At the HSE06 level, Rh4Ir6NiRu in P-1, triclinic shows a density of states within about 0.4 eV of the Fermi level of 0.814 states/eV per atom.
According to r2SCAN, VP2O6F2 in P-3, trigonal has a density of states within about 0.4 eV of the Fermi level of 0.224 states/eV per atom, a spin polarisation near the Fermi level of 100 % and a largest spin moment on one atom of 1.063 μB.
At the PBEsol level, La3Mn2O7 in I4/mmm, tetragonal shows a density of states within about 0.4 eV of the Fermi level of 0.315 states/eV per atom and a spin polarisation near the Fermi level of -34.97 %.
At the LDA level, Zn3Hg3Se5Te in C2/m, monoclinic (constrained to the Zn3Sn3Se5Te lattice) shows a density of states within about 0.4 eV of the Fermi level of 0.289 states/eV per atom.